Simulation summary

ordered Ta$_{0.5}$Nb$_{1.5}$SiC$_{3}$ (P3m1) by GGA-PBE -> density of states within about 0.4 eV of the Fermi energy 0.382 states/eV per atom
Mg2CeCu9 (P63/mmc), -2% biaxial strain in the (11-20) plane by r2SCAN meta-GGA -> density of states within about 0.4 eV of the Fermi energy 0.743 states/eV per atom